DFT results

clean TiN(100) surface with an adsorbed Ni_4 cluster, lowest total energy among the structures sampled, no cluster-surface reaction by r²SCAN+rVV10 (remark: this method missed its lab check) => energy gain per atom on clustering of isolated adatoms (positive if clustering is favorable) 0.89 eV, E_detach (one atom to an isolated adatom) 1.46 eV, excess energy per atom relative to the bulk metal 1.29 eV, Eb = (E_slab + n E_atom − E_cluster/slab)/n 3.55 eV, E_2 + E_2 − EN (adsorbed clusters, N the total number of atoms) 1.28 eV
3-atom Rh nanocluster on the CH₃-capped Si(111) surface, one CH₃ per top Si atom, lowest total energy among the structures sampled, no cluster-surface reaction by r²SCAN+rVV10 (remark: this method missed its lab check; may include a change of the surface itself; an atom lies within the surface; includes the cost of raising sunken adatoms to the surface) => energy gain per atom on clustering of isolated adatoms (positive if clustering is favorable) -2.21 eV
a 3-atom Cu cluster on α-cristobalite SiO2(101) with 4.9 NH2 per nm², lowest form found, unreacted with the surface by DFT-PBEsol (remark: the same calculation in r2SCAN+rVV10 missed its lab check; may include a change of the surface itself; the surface is metastable, as it has a lower form) => energy gain per atom on clustering of isolated adatoms (positive if clustering is favorable) 1.05 eV, E_detach (one atom to an isolated adatom) 1.22 eV, excess energy per atom relative to the bulk metal 1.97 eV, Eb = (E_slab + n E_atom − E_cluster/slab)/n 2.11 eV